We ran ωB97M-V with measured sublimation enthalpies on the reaction Ru(dmpd)2(g) + 28 H2O(g) → Ru(s) + 14 CO2(g) + 39 H2(g) (dmpd: 2,4-dimethylpentadienyl) (remark: this method missed its lab check) and found that its Δ_rH(298 K) is 12.09 eV.
We ran r2SCAN meta-GGA on an O atom (bonded to 3 Zn; 2.97 Å from the defect) at an O vacancy holding one H (charge +1; as H on metal; the missing O was bonded to 4 Zn; nearest metals Zn at 1.7 Å, Zn at 2.0 Å, Zn at 2.4 Å, Zn at 2.6 Å and Zn at 3.4 Å) in amorphous InZnO_x (In/Zn = 1/3) (remark: such values missed their lab check; a learned potential made the glass; includes a lasting rearrangement of the glass) and found that its ¹⁷O NMR quadrupolar coupling parameter C_Q is -2.96 MHz and its asymmetry parameter of the nuclear quadrupole interaction is 0.84.
When gaseous FeOCl (name: chlorooxoiron) is calculated with binary-encounter-Bethe (BEB) theory on Hartree-Fock orbitals with an ωB97M-V threshold (remark: not checked against measurements; its ionization threshold is unsure; Hartree-Fock's electronic state may differ from DFT's; a ground state's spin is unsure), the Maxwellian electron-impact ionization rate coefficient at T_e = 2 eV is 1e-16 m³/s, the Maxwellian electron-impact ionization rate coefficient at T_e = 3 eV is 1e-15 m³/s, the Maxwellian electron-impact ionization rate coefficient at T_e = 5 eV is 7.9e-15 m³/s and the Maxwellian electron-impact ionization rate coefficient at T_e = 10 eV is 4.5e-14 m³/s.
When an extra Ga atom in hydrogenated amorphous silicon carbonitride (SiCN:H) with 39% H (charge 0, mean over cells' lowest sites) is calculated with r2SCAN+rVV10 on r2SCAN geometries (remark: not checked against measurements; the glass is a bond-switching model; the glass settled further in some cells), the solution energy with respect to elemental bulk Ga is 1.47 eV and the E_sol (ref. free Ga atom) is -1.56 eV.
When the aqueous cleavage of the Si-N bond of Si(OH)3-N(SiH3)2 (a cluster model of silicon nitride) by NH2OH (by its O) (3 further explicit waters, etchant at 1 mol/L, associative path) is calculated with r2SCAN-D4/SMD//B3LYP-D4 (remark: this method missed its lab check), the Gibbs free energy of the reactant complex relative to the separated reactants at 25 °C is 6.7 kJ mol⁻¹, the free energy of the Si–O bond-forming transition state TS1 relative to the isolated reactants at 25 °C is 45.5 kJ mol⁻¹, the free energy of intermediate 1 (adduct) at 25 °C with respect to the separated reactants is 40.1 kJ mol⁻¹, the G_rel of the 2nd TS (H transfer, 25 °C, reference: reactants at infinite separation) is 69.1 kJ mol⁻¹, the ΔG(IM2) relative to isolated reactants (adduct, T = 25 °C) is 53.7 kJ mol⁻¹ and the ΔG of the product complex vs. separated reactants (25 °C) is -8.0 kJ mol⁻¹.
We ran HSE06 hybrid DFT on a vacancy on the oxygen sublattice in monoclinic ZrO2 (charge -1, spin 1/2, on the O site with 4 Zr at a mean 2.21 Å, about C1 symmetry, nucleus: Zr with 7 O at 2.05 to 2.29 Å, 5.81 Å from the atom with the most spin) (remark: not checked against measurements) and found that its quadrupole interaction constant eQV_zz/h for zirconium-91 is -24.6 MHz and its nuclear quadrupole coupling asymmetry η is 0.23.
We ran rev-vdW-DF2 on a WS2/MoS2/WS2 trilayer with AbA BcB CbC stacking (bottom to top) (sites lettered from the bottom, anions in capitals, strained to a common lattice) (remark: not checked against measurements) and found that its lattice parameter a is 3.168 Å, its interlayer binding energy per interface is 22.72 meV/Å^2, its potential step (top vacuum minus bottom vacuum) is -63.5 mV and its OOP 2D polarization (positive when pointing up) is -0.562 pC/m.
We ran PBEsol on r2SCAN geometries on Na_Ta in a-Cu50Ta50 (mean over sites) (remark: not checked against measurements; a learned potential made the glass; some hops differ from the host atom's; only 1 site gave a value; sites were chosen for an easy hop of the host's atom) and found that its E_b(solute–V_Ta), neighbouring pair, positive for attraction is 1.28 eV.
We ran r2SCAN on r2SCAN+rVV10 geometries on a surface O atom (bonded to Si, and to W of the adsorbate; 0.4 Å below the adsorbate-free surface's top heavy atom) beside the adsorbed product of the step O-H* + W(NtBu)2(NMe2)2 → O-W(NtBu)2(NMe2)* + HNMe2 on SiO2(101) (α-cristobalite, single SiOH: 4.9 nm⁻²) (coverage 0.61 per nm²) (remark: the product may have lower forms) and found that its ground-state q_Bader(O) is -1.44 e and its Bader charge of O with the core hole (hole charge included) is -0.84 e.
When a carbon atom occupying a nitrogen lattice site neighboring a carbon atom occupying a silicon lattice site in β-Si3N4 in P63/m (charge +3, on the N site with 3 Si at 1.73 to 1.74 Å) is calculated with r2SCAN meta-GGA, the N Bader charge (one atom, 3.7 Å from the defect center) is -2.28 e, the N Bader charge (one atom, 3.8 Å from the defect center) is -2.31 e and the N Bader charge (one atom, 5.2 Å from the defect center) is -2.34 e.
We ran LC-ωPBE-D3(BJ)/SMD//B3LYP-D4 on the H3O⁺-promoted hydrolysis of the Si–N bond of the Si3N4 model cluster Si(NH2)2F-NHSiH3 in water (4 further explicit waters, etchant at 1 mol/L, associative path) (remark: this method missed its lab check; the change with temperature is unreliable; probably overstates the barrier, as another protonated group would leave first; ωB97M-V's Si-N barriers are far below those from measured etch rates) and found that its common logarithm of the transition-state theory (TST) rate per bond per second in 1 molar etchant at 80 °C is 7.4 and its common logarithm of the transition-state theory (TST) rate per bond per second in 1 molar etchant at 160 °C is 8.1.
When CH3CH(CH3)NCHCHNH adsorbed on Ni/Si-terminated NiSi(111) is calculated with rev-vdW-DF2 (remark: the surface itself rearranges), the nearest surface Si distance from adsorbate N is 1.77 Å, the nearest surface Si distance from adsorbate C is 1.93 Å, the nearest surface Ni distance from adsorbate N is 2.09 Å, the max. C-C bond length (adsorbate) is 1.55 Å and the maximum C–N bond distance in the adsorbate is 1.49 Å.
We ran HSE06 on r2SCAN+rVV10 geometries on a free-standing (001) film of 2 cation layers cut from polar orthorhombic (Pca21) Hf0.5Zr0.5O2 (polar axis c, Hf and Zr in alternate planes, with 2 H2O taken up on each face per 26 Å² cell) (remark: not checked against measurements; it may have no barrier to the lower form; sensitive to the arrangement of H; only metastable; the k-mesh can miss a band edge) and found that its ionization energy at the positive polar face is 6.16 eV, its ionization potential (IP) of the negative polar face is 6.53 eV, its E_vac − E_CBM at the positive polar face is 0.72 eV, its electron affinity χ of the negatively poled surface is 1.10 eV and its computed energy gap (counting any surface states) is 5.43 eV.
When the etch step (*Si)2(*SiF)Si• + CF4(g) → (*Si)2(*SiF)SiF + CF3(g) (the dangling bond taking F from CF4) on Si(100)-(2×1) surface with every surface dimer terminated by one F per atom (1.18 nm² cell) is calculated with HSE06-D3(BJ)//r2SCAN+rVV10 (remark: not checked against measurements), the energy of adsorption before the reaction step (negative if bound) is -0.16 eV, the energy change of reaction, separated reactants to products after desorption is -0.04 eV, the energy of the adsorbed product state with respect to the separated reactants is -0.21 eV and the product desorption energy is 0.16 eV.
We ran RPBE//rev-vdW-DF2 on a (2 1 1) slab of MoSi2 in I4/mmm (outer planes as cut: Si/Si/Mo/Si at depths of 0.0/0.5/0.9/1.4 Å, axes: 3.2 × 3.2 × 7.9 Å) (remark: not checked against measurements) and found that its specific surface energy (at mid-range chemical potentials) is 2.26 J m-2.
When Ce-doped monoclinic HfO2 (P21/c) with 6.25% of cation sites substituted (clamped to the polar phase's (001) plane at +2% biaxial strain, in its own lowest orientation, one quasi-random Hf30Ce2O64 cell) is calculated with r2SCAN+rVV10 (remark: not checked against measurements), the energy relative to the polar orthorhombic Pca2_1 film is -60.7 meV per formula unit.